crystal	space group	case	functional	remark	volume [Å³/atom]
Sc2RuAlO6	P4/mmm	-	SevenNet-l3i5 (machine-learned potential)	-	10.6
Ga₅InP₆	P3m1	-	PBEsol	-	20.9
hexagonal Bi₂Ge₂Te₅	-	-	LDA	-	29.1
GeO₈SiSn₂	C2	+1.5% uniaxial strain parallel to [100]	PBEsol	-	16.0
GaAl	R-3m	-	rSCAN	doubtful: the k-mesh, or the interpolation on it, may be too coarse	16.7
Al₂NiW	Fm3̄m	-	PBEsol	-	13.5
Nb₂Si₄TiZr	Pmm2	-	PBE	-	16.2
CuNiRh	I4mm	+2% (001) biaxial strain	PET-OMat-S (machine-learned potential)	-	12.5
GeSi₂Ta₂Zr	Cmmm	pressurized to 15 GPa	PET-MAD-S 1.6 (machine-learned potential)	-	15.4
Cl₃ILiNa₃	R3m	-	PBEsol	-	23.1
LiFe6SnGe3	R3m	-2.4% biaxial strain in the (0001) plane	PBEsol	-	12.7
Al₂Ba₃C₂Hf₃	P4̄m2	-	PET-OMat-S (machine-learned potential)	-	25.4
K₂NbO₆Ta	P4mm	-0.75% uniaxial strain parallel to [100]	PET-MAD-S 1.6 (machine-learned potential)	-	12.9
Cu₃LiSn₂	P3̄m1	-	PET-MAD-S 1.6 (machine-learned potential)	-	17.9
TiRu3O8	C2/m	-2% uniaxial strain along [001]	optB88-vdW	-	10.7
CoCu₂Ni₂	R3m	+0.5% (0001) biaxial strain	PBE	-	11.4